Within DFT (PBEsol), KLi2PS4 (I-42m) is found to have an energy of formation of -1.01 eV per atom.
Within r2SCAN meta-GGA, CsNaZnO2 (C2/c) is found to have an energy of formation of -1.50 eV per atom.
Within r²SCAN+D4, Ba4O3F2 (C2/m) is found to have an energy of formation of -3.21 eV per atom.
Within r²SCAN+SOC, HfTaN (Pmn21) is found to have an energy of formation of -1.22 eV per atom.
Within PET-OMat-S (machine-learned potential), RbLi2As (R3m) is found to have an energy of formation of -0.57 eV per atom.
Within r²SCAN-L, Al5As2Sb3 (I-4m2) (remark: doubtful: it includes the strain energy of another functional's geometry) is found to have an energy of formation of -0.38 eV per atom.
Within DFT (PBEsol), KNaCdS2 (P2/c) is found to have an energy of formation of -0.85 eV per atom.
Na2ScMnSe4 (P2/m) was studied in DFT (PBEsol), where its energy of formation equals -1.11 eV per atom.
Within DFT (PBEsol), Al7GaC2O8 (Cm) is found to have an energy of formation of -2.18 eV per atom.
Within PET-OMat-S (machine-learned potential), TaZnGe2 (P4/nmm) is found to have an energy of formation of -0.04 eV per atom.
Within SG4, Ti4ZnC2S (P-6m2) is found to have an energy of formation of -0.97 eV per atom.
Mg2In2I3BrCl2 (Fmmm) was studied in HSE06 hybrid DFT, where its energy of formation equals -1.17 eV per atom.
Pt3SSe3Te2 (P3m1) was studied in DFT-LDA (remark: doubtful: it relaxed to a cell whose proportions differ from the given one's by over 8%), where its energy of formation equals -0.39 eV per atom.
Within r2SCAN meta-GGA, TaBTe (R-3m) (remark: doubtful: it includes the strain energy of another functional's geometry) is found to have an energy of formation of -0.51 eV per atom.
Ba2ZnSn (Fm-3m) was studied in SevenNet-0 (machine-learned potential), where its energy of formation equals -0.47 eV per atom.
Within PBEsol+D3(BJ), SrAg5 (F-43m) is found to have an energy of formation of -0.13 eV per atom.
Li3Cl2At (Imm2) was studied in r2SCAN meta-GGA, where its energy of formation equals -1.82 eV per atom.
Within DFT (PBEsol), Ca2ThTeS3 (Amm2) is found to have an energy of formation of -1.88 eV per atom.
SrW2Si2C (P4/mmm) was studied in r2SCAN meta-GGA, where its energy of formation equals -0.25 eV per atom.
Within MACE-MPA-0 (machine-learned potential), Al4GeSb2Te (I-42m) is found to have an energy of formation of -0.15 eV per atom.
Cs2NaAsBr2Cl4 (I4/mmm) was studied in MACE-MPA-0 (machine-learned potential), where its energy of formation equals -1.52 eV per atom.
Within rev-vdW-DF2, Cs4SnPbSb4 (I222) is found to have an energy of formation of -0.36 eV per atom.
NaInS2 (I-42d) was studied in SCAN (remark: doubtful: it includes the strain energy of another functional's geometry), where its energy of formation equals -1.06 eV per atom.
Ti2Se (P63/mmc) was studied in RPA@r²SCAN, where its energy of formation equals -0.82 eV per atom.